Simulation summary

[PBE+U] TiSi2O6 (C222), C222-ordered, unlike-pair fraction 33%: energy relative to the C222 order with 67% unlike pairs = 12.83 meV/atom